DFT results

rhombohedral Cs2K2ZnBiSb [R3m]
functional: TPSSh
mixing energy relative to Cs2K2ZnSb2 and Cs2K2ZnBi2 in the R-3m structure: 0.823 meV per atom